r2SCAN run on Ti2CoRh (space group P4/mmm, #123) finished: unscreened intraband plasma energy = 4.59 eV, minimum unscreened ħω_p over polarizations = 4.22 eV, lowest plasmon energy = 14.14 eV, fraction of incident sunlight absorbed by an opaque specimen = 45 %, luminous transmittance T_lum for a 10 nm thin film = 22 %, spectral extent of optical hyperbolicity = 0.00 eV
r2SCAN run on CaCu2Zn4 (space group I4/mmm, #139) finished: unscreened intraband plasma energy = 5.61 eV, minimum unscreened ħω_p over polarizations = 5.56 eV, lowest plasmon energy = 12.50 eV, localised surface plasmon Q factor (−ε1/ε2) for 633 nm light = 0.30, fraction of incident sunlight absorbed by an opaque specimen = 32 %, luminous transmittance T_lum for a 10 nm thin film = 28 %
r2SCAN run on YbAl2Si2 (space group P-3m1, #164) finished: unscreened intraband plasma energy = 2.99 eV, minimum unscreened ħω_p over polarizations = 2.09 eV, lowest plasmon energy = 15.45 eV, fraction of incident sunlight absorbed by an opaque specimen = 56 %, luminous transmittance T_lum for a 10 nm thin film = 32 %, spectral extent of optical hyperbolicity = 0.00 eV
r2SCAN run on YPtGe2 (space group Immm) finished: unscreened intraband plasma energy = 3.47 eV, minimum unscreened ħω_p over polarizations = 2.47 eV, lowest plasmon energy = 16.96 eV, fraction of incident sunlight absorbed by an opaque specimen = 49 %, luminous transmittance T_lum for a 10 nm thin film = 24 %, spectral extent of optical hyperbolicity = 0.00 eV